Simulation summary

According to r2SCAN, static, by perturbation theory, Sm3WO6(BO3) [P6_3] has a largest static nonlinear optical coefficient d for parallel polarisations of 1.15 pm/V and a static Kurtz–Perry effective NLO coefficient d_KP of 0.52 pm/V. According to r2SCAN, static, by perturbation theory, CdGa4As4S [R3m] has a largest static nonlinear optical coefficient d for parallel polarisations of 103.56 pm/V and a static Kurtz–Perry effective NLO coefficient d_KP of 73.63 pm/V. According to r2SCAN, static, by perturbation theory, BaPbCl2F2 [P4mm] has a largest static nonlinear optical coefficient d for parallel polarisations of 1.79 pm/V and a static Kurtz–Perry effective NLO coefficient d_KP of 1.39 pm/V. According to r2SCAN, static, by perturbation theory, Sr2Si5N8 [Pmn21] has a largest static nonlinear optical coefficient d for parallel polarisations of 2.00 pm/V and a static Kurtz–Perry effective NLO coefficient d_KP of 1.339 pm/V. According to r2SCAN, static, by perturbation theory, Sm4O4Se3 [Amm2] has a largest static nonlinear optical coefficient d for parallel polarisations of 53.26 pm/V and a static Kurtz–Perry effective NLO coefficient d_KP of 29.86 pm/V. According to r2SCAN, static, by perturbation theory, Pb2IClF2 [P4mm] has a largest static nonlinear optical coefficient d for parallel polarisations of 19.53 pm/V and a static Kurtz–Perry effective NLO coefficient d_KP of 10.17 pm/V. At the r2SCAN, static, by perturbation theory level, CsBeCl3 [R3m] shows a largest static nonlinear optical coefficient d for parallel polarisations of 0.81 pm/V and a static Kurtz–Perry effective NLO coefficient d_KP of 0.55 pm/V. According to r2SCAN, static, by perturbation theory, Na6ScTa3Si6O24 [P1] has a largest static nonlinear optical coefficient d for parallel polarisations of 0.61 pm/V and a static Kurtz–Perry effective NLO coefficient d_KP of 0.315 pm/V. According to r2SCAN, static, by perturbation theory, zinc hydrazinecarboxylate (ZnC2O4N4H6) [Pc] has a largest static nonlinear optical coefficient d for parallel polarisations of 0.86 pm/V and a static Kurtz–Perry effective NLO coefficient d_KP of 0.362 pm/V. At the r2SCAN, static, by perturbation theory level, LiGeF3 [R3m] shows a largest static nonlinear optical coefficient d for parallel polarisations of 1.61 pm/V and a static Kurtz–Perry effective NLO coefficient d_KP of 1.1367 pm/V. According to r2SCAN, static, by perturbation theory, RbZnI3 [Cmc2_1] has a largest static nonlinear optical coefficient d for parallel polarisations of 7.94 pm/V and a static Kurtz–Perry effective NLO coefficient d_KP of 3.23 pm/V. At the r2SCAN, static, by perturbation theory level, Bi2TeS2 [R3m] shows a largest static nonlinear optical coefficient d for parallel polarisations of 382.77 pm/V and a static Kurtz–Perry effective NLO coefficient d_KP of 257.63 pm/V.